First-principles data

Y<sub>4</sub>MgRh<sub>3</sub>O<sub>12</sub> [P-1, triclinic] by DFT (r2SCAN) => formation energy -2.63 eV/atom
LiTl<sub>2</sub>SnBr<sub>5</sub> [Cmc2<sub>1</sub>, orthorhombic] by r²SCAN+rVV10 => mean Bader basin volume (Li) 3.8 Å³, mean Bader basin volume (Tl) 30.7 Å³, mean Bader basin volume (Sn) 25.0 Å³, mean Bader basin volume (Br) 37.4 Å³
Zn<sub>2</sub>GaPN<sub>4</sub> [I-4, tetragonal] by GW (G0W0 from r²SCAN) => calculated band gap 4.13 eV
K<sub>2</sub>As<sub>2</sub>Se<sub>3</sub>S [P1, triclinic] by r²SCAN+rVV10 => field gradient Vzz (S) 16.3 ×10²¹ V/m², field gradient's asymmetry (S) 0.15, quadrupole coupling size (S) 27.4 MHz, highest NQR line (S) 13.7 MHz